Compound	Symmetry	Theory	Remark	Mixing energy relative to SnHfS2Se2 and SnHfS2Te2 in the P3m1 structure [meV atom⁻¹]
Sn3Hf3S6Te5Se	P31m	DFT-PBE	doubtful: it includes the strain energy of another functional's geometry	4.970